Computed values

r²SCAN+rVV10//rev-vdW-DF2 run on ScBr₃(g) + 5/2 SiH₂Cl₂(g) -> ScSi(s) + 3/2 SiBr₂(g) + 5 HCl(g) (remark: this method missed its lab check, putting depositions too far uphill) finished: electronic reaction energy = 6.91 eV, reaction free energy with each gas at 1 bar (200 °C) = 5.03 eV, reaction free energy with each gas at 1 bar (300 °C) = 4.66 eV, reaction free energy with each gas at 1 bar (400 °C) = 4.30 eV
r²SCAN run on amorphous In-Ga-O with In:Ga = 3:1, In atom (bonded to 5 O; to 6 O without the defect; 2.57 Å from the defect) at an O vacancy (charge 0; the missing O was bonded to 3 In; nearest metals In at 1.6 Å, In at 2.2 Å, In at 2.6 Å, In at 2.8 Å and Ga at 3.0 Å) (remark: such values missed their lab check, which had only other elements; a learned potential made the glass) finished: quadrupole coupling C_Q of ¹¹⁵In = 242 MHz, field-gradient asymmetry η = 0.60
PBEsol on HSE06 geometries run on m-zirconia, (Y_Zr–Ta_Zr) defect complex, charge -1, spin 1/2, about C1 symmetry, nucleus: Zr with 7 O at 2.05 to 2.28 Å, 3.43 Å from the atom with the most spin (remark: hardly checked against measurements for such a metal; the isotropic part is numerically unsure by about 3 MHz; the isotropic part lacks core polarization) finished: isotropic ⁹¹Zr hyperfine coupling a = -13.8 MHz
LDA on r²SCAN+rVV10 geometries run on a vacancy of Al at the 180° domain wall on (21-30) in wurtzite AlN, an IDB* with a kink every 2½ cells, whose step moves those kinks, charge -3, one defect per 123 Å² of wall (remark: not checked against measurements; uncorrected for its images' field, which can attract the wall) finished: size of its energy difference between the two domains = 0.000 eV
r²SCAN on HSE06 geometries run on h-boron nitride (#194), (C_N–C_B) defect complex, at the measured lattice, charge +1, spin 1/2, about C2v symmetry, nucleus: N with 3 B at 1.43 to 1.46 Å, 2.57 Å from the atom with the most spin, mean of 2 alike (remark: in a test radical the isotropic part was over 25% off the all-electron value) finished: isotropic ¹⁴N hyperfine coupling a = 1.58 MHz, axial ¹⁴N hyperfine coupling b (A∥ = a + 2b) = 1.57 MHz
r²SCAN+rVV10 with HSE06 band edges run on orthorhombic antimony selenide (#62), N_Se, 4c site, 3-fold coordinated by antimony, average site–Sb distance 2.87 Å (remark: this method missed its lab check) finished: transition level above valence band (+1/-1) = 0.33 eV, transition level below conduction band (+1/-1) = 1.09 eV
RPBE on r²SCAN geometries run on ruthenium monosilicide (RuSi) (#221), In_Si, Δμi ≤ 0 and vacancy E_f ≥ 0 as the only bounds on the rich limits, no limits from other compounds (remark: not checked against measurements) finished: solution energy (Ru-rich, In from bulk In) = 1.68 eV, solution energy (Si-rich, In from bulk In) = 2.15 eV
RPBE run on titanium disilicide (TiSi₂) (#180), C40 structure, (11-21)[-12-1-3] shear, all other stress components relaxed (remark: the same calculation in r2SCAN missed its lab check) finished: ideal shear strength (first peak of the true stress) = 14.5 GPa
binary-encounter-Bethe (BEB) theory on G0W0 levels//ωB97X-D3(BJ) run on gaseous ZnCl(NSi2H6), name: chloro(disilylamido)zinc (remark: not checked against measurements) finished: total electron-impact ionization cross section at 12 eV = 0.276 Å², total electron-impact ionization cross section at 15 eV = 2.31 Å², total electron-impact ionization cross section at 20 eV = 6.14 Å², total electron-impact ionization cross section at 30 eV = 11.3 Å², total electron-impact ionization cross section at 50 eV = 15.2 Å², total electron-impact ionization cross section at 70 eV = 16.0 Å²
HSE06 run on Si dangling bond (backed by two C and one O) with added H near the interface of SiO2 on 3C-SiC(001), 0.8 Å into the 3C-SiC from interface 1 (remark: one site in one model; a lower structure may be missing; this method missed its lab check) finished: binding energy (positive if bound) relative to a free H atom (charge 0 before and after) = 3.43 eV, binding energy (positive if bound) relative to a free H atom (Fermi level at the VBM of 3C-SiC) = 1.69 eV, binding energy (positive if bound) relative to a free H atom (Fermi level at mid-gap of 3C-SiC) = 2.80 eV, binding energy (positive if bound) relative to a free H atom (Fermi level at the CBM of 3C-SiC) = 3.43 eV
r²SCAN run on amorphous Ga-Zn-O with Ga:Zn = 1:1, O atom (bonded to 2 Ga and 1 Zn; 3.15 Å from the defect) at interstitial H (charge -1; as a hydroxyl; nearest metals Ga at 2.5 Å, Zn at 2.6 Å, Zn at 2.8 Å, Zn at 2.8 Å and Ga at 3.1 Å) (remark: such values missed their lab check; a learned potential made the glass; metals trap two of the electrons; includes a lasting rearrangement of the glass) finished: quadrupole coupling C_Q of ¹⁷O = 5.70 MHz, field-gradient asymmetry η = 0.16
r²SCAN+rVV10 run on otherwise hydrogen-covered 4H-SiC(0001), reaction H(g) + NH2* → NH* + H2(g) (abstraction by a radical) at a surface Si atom, neighbouring Si atom carrying H, lateral cell area 0.98 nm² (remark: this method missed its lab check on barriers) finished: activation barrier (from the adsorbed state) = 0.60 eV, transition-state energy (relative to the separated reactants) = 0.51 eV, reverse barrier (from the adsorbed products) = 0.26 eV, overall barrier (largest rise from any state to a later one, desorption included) = 0.60 eV
HSE06-D3(BJ)//r²SCAN+rVV10 run on clean InAs(110) surface, etch step (*As)(*AsH)(*F)InF2 → the surface without it + InF3(g) (InF3 leaving; once the site has reacted with 3 HF), surface area of 1.57 nm² per cell (remark: not checked against measurements) finished: reaction energy (to the separated products) = 2.54 eV, desorption energy of the gaseous product = 2.35 eV
HSE06 on r²SCAN geometries run on a-Ga₂O₃, Ga atom (bonded to 5 O; 3.71 Å from the defect) at an O vacancy holding one H (charge +1; as H on metal; the missing O was bonded to 3 Ga; nearest metals Ga at 1.7 Å, Ga at 1.9 Å, Ga at 2.8 Å, Ga at 2.9 Å and Ga at 3.2 Å) (remark: such values missed their lab check; a learned potential made the glass) finished: quadrupole coupling C_Q of ⁷¹Ga = 18.3 MHz
PBEsol + Landauer transport run on Si at the Σ5 (001) twist grain boundary in fcc Cu, substituting for Cu, 1.56 solute atoms per nm² (remark: the same calculation in r2SCAN missed its lab check on pure metals' clean boundaries; may not be converged) finished: specific resistance added to the clean boundary's = 0.050 fΩ m², specific resistance = 0.210 fΩ m², mean electron reflection probability = 18.9 %, Landauer conductance per area = 0.8996 ×10¹⁵ S/m²
r²SCAN + T-matrix run on bixbyite indium oxide (#206), Niᵢ, q = +4 (remark: not checked against measurements; the defect's scattering is probably a little low; a charged defect's resonance can depend on the cell's size) finished: lowest resonant phonon-scattering frequency (sharp or broad, from the scattering phase shifts) = 2.1 THz
PBEsol run on α-cristobalite SiO2(101) with 4.9 single silanols per nm², band of the O-H stretch of OH bonded to Hf and Si (one mode per cell) at the reacting site before the step O-Hf(OMe)3* + H2S → O-Hf(OMe)2(SH)* + MeOH (earlier: Hf(OMe)4 monomer binds at O-H and loses OMe as MeOH), 1.6 nm² cell (remark: such values missed their lab check in r2SCAN+rVV10) finished: harmonic wavenumber = 3490 cm-1
r²SCAN run on divanadium nitride (V₂N) (#162), Cdᵢ finished: Bader charge of Cd = -0.85 e, magnetic moment of Cd = 0 μB, relaxation volume = 22.9 Å³, shortest Cd-V distance = 2.35 Å
HSE06-D3(BJ) on r²SCAN+rVV10 geometries run on one O atom on free-standing graphene with a divacancy whose 4 rim atoms are replaced by O (remark: r2SCAN+rVV10 missed the one such barrier measured; bonds of the sheet break open; a lower site may be missing; only between two bound sites, not for getting free; changing places with one of the sheet's atoms may be far easier; changing places with one of the sheet's atoms is probably far easier; partly strain, at r2SCAN+rVV10's lattice constant) finished: barrier to pass through the sheet from where it lands = 1.90 eV
RPBE//rev-vdW-DF2 run on the reaction 2 Ni(PF3)4(g) + 27 [Al(CH3)2Cl]2(g) + 57/2 H2(g) → Ni2Al3(s) + 24 Al(CH3)2F(g) + 27 Al(CH3)Cl2(g) + 33 CH4(g) + 8 PH3(g) (remark: this method missed its lab check, putting depositions too far uphill) finished: electronic reaction energy = -17.70 eV, reaction free energy with each gas at 1 bar (200 °C) = -45.49 eV, reaction free energy with each gas at 1 bar (300 °C) = -51.39 eV, reaction free energy with each gas at 1 bar (400 °C) = -57.10 eV
harmonic transition-state theory on r²SCAN+rVV10//rev-vdW-DF2 run on F-transfer step from adsorbed SiHF to the Pt(111) surface, SiHF* → SiH* + F* (remark: the same calculation in rev-vdW-DF2 missed its lab check on barriers; the saddle has no imaginary mode on a rigid slab) finished: log10 of the forward rate constant in s⁻¹ (200 °C) = -5.1, log10 of the forward rate constant in s⁻¹ (300 °C) = -2.0, log10 of the forward rate constant in s⁻¹ (400 °C) = 0.1, log10 of the backward rate constant in s⁻¹ (300 °C, per site at unit coverages) = 11.1
LC-ωPBE-D3(BJ)/SMD//B3LYP-D4 run on the aqueous cleavage of the Sn-O bond of Sn(OH)3-OSn(OH)2CH3 (a cluster model of a tin-oxo resist) by HCl, 3 further explicit waters, etchant at 1 mol/L, its parts already together, a path on which the metal first binds the new group (remark: this method missed its lab check; the metal has fewer neighbors than in many solids, so may react far more easily than its film; the metal may hold too few waters; ωB97M-V's barriers on metals are below measured ones; forms with a further bridge, which can be much lower, were left out) finished: Gibbs energy barrier at 25 °C (largest rise from the reactants or any minimum reached first) = 34.2 kJ/mol, log10 of the Eyring rate per bond in s⁻¹ (25 °C, 1 mol/L of preassociated etchant) = 6.8
PBE0-D3(BJ)//ωB97X-D3(BJ) run on reaction of Ti(OH)Cl₃ with H₂O to form Ti(OH)₂Cl₂ and HCl in the gas phase (remark: the same calculation in ωB97M-V missed its lab check on transition metals' reaction enthalpies) finished: reaction enthalpy at 298 K = 16.3 kJ/mol
r²SCAN+rVV10 on rescaled rev-vdW-DF2 geometries run on substitutional Pd at a site 0.3 Å below the Ru(10-11) surface (remark: the same calculation in rev-vdW-DF2 missed its lab check on pure metals) finished: substitution energy (Pd taken from solid Pd, Ru returned to solid Ru) = -0.33 eV, segregation energy (from the like site 4.4 Å deep, negative if this site is favored) = -0.88 eV
r²SCAN run on gallium phosphide (GaP), Mg_Ga, q = -1 (remark: such values missed their lab check, which had only other elements; one k-point can split like atoms by about 0.3 eV) finished: initial-state P 2p binding-energy shift from the perfect crystal (mean over 4 atoms 2.5 Å from the defect's centre) = -0.93 eV, initial-state Ga 2p binding-energy shift from the perfect crystal (mean over 11 atoms 3.9 Å from the defect's centre) = -0.35 eV
rev-vdW-DF2//r²SCAN+rVV10 run on clean InP(110) surface, etch step *PH2 + *PH → *P + PH3(g) (PH3 forming from PH2 and a neighbouring PH; once the site has reacted with 3 HF), surface area of 1.47 nm² per cell (remark: not checked against measurements; a higher saddle may lie on the way; the initial surface may have a lower form; the reference surface relaxed to a lower form; the saddle covers only a later part of the step; the saddle covers only part of the step) finished: reverse barrier (from the adsorbed products) = 0.35 eV
PBEsol ΔSCF on r²SCAN+rVV10 geometries run on clean (111) surface of iridium, C atom (in C2CoNO3; bonded to O and Co, and to Ir of the surface) of reacted Co(CO)3(NO) (split into C2CoNO3 (on Ir) and CO (on Ir)), adsorbed at a surface density of 0.98 × 10¹⁴ per cm² (remark: its lab check passed, but had no case like this; other products may be lower) finished: core-level C 1s binding energy (from the Fermi level, calibrated to one measured line) = 285.66 eV
HSE06 ΔSCF on r²SCAN+rVV10 geometries run on Ge(100)-(2×1) slab with one OH at the same end of every dimer in a row and one H at the opposite end, surface Ge atom (bonded to H and 2 Ge, and to F of the adsorbate; 1.6 Å below the adsorbate-free surface's top heavy atom) beside reacted ClF3 (split into ClF (with no bond to the surface) and 2 × F (on Ge)), adsorbed at a surface density of 0.78 × 10¹⁴ per cm² (remark: a 3p hole stands in for the 3d one; other products may be lower) finished: core-level Ge 3d5/2 binding energy (from the vacuum level of the adsorbate-free surface, calibrated to one measured line) = 34.68 eV, core-level Ge 3d5/2 binding-energy shift (relative to the substrate's own line) = 0.73 eV
r²SCAN+rVV10 run on hydroxylated rutile SnO₂(110) with 4.7 terminal OH and 4.7 bridging OH per nm², reaction O-H* + Hf(NMe2)4 → O-Hf(NMe2)3* + HNMe2 (first ligand exchange), A = 1.29 nm² per surface cell (remark: this method missed its lab check on barriers; no saddle was found; sensitive to the slab's thickness) finished: activation barrier (from the start of the path) = 0.00 eV
HSE06 run on HfZrO4 (Pc), F on O's site next to Sc on Hf's site, an ordered alloy, in its lowest form at each charge (remark: its two charges lie on unlike sites or axes; not checked against measurements) finished: transition level above valence band (-1/-2) = 5.51 eV, pressure coefficient of the transition level's height above the valence band (-1/-2) = 19 meV/GPa, pressure coefficient of the transition level's depth below the conduction band (-1/-2) = -8 meV/GPa
PBEsol run on (0001)-oriented β-Si₃N₄ with 6.0 NH₂ and 6.0 NH surface species per nm², band of the symmetric N-H stretch of NH2 bonded to Si (one mode per cell) at the reacting site before the step N-H* + N-Hf(NH2)3* → (N)2Hf(NH2)2* + NH3 (earlier: HfCl4 binds at N-H and loses Cl as HCl, then NH3 replaces the grafted group's Cl with NH2, releasing HCl (three times)), in-plane cell area of 1.5 nm² (remark: not checked against measurements) finished: infrared intensity (per cell, field normal to the surface) = 1.7 km/mol
HISS run on O vacancy with added H near the interface of amorphous Al₂O₃ on β-Ga₂O₃(-201), 0.7 Å into the a-Al₂O₃ from interface 2 (remark: one site in one model; a lower structure may be missing; the passivant doesn't stay bonded at the defect; its depth differs with its charge; not checked against measurements) finished: passivation reaction energy (negative if exothermic) exchanging atoms with H2 molecules (Fermi level at mid-gap of β-Ga2O3) = -2.22 eV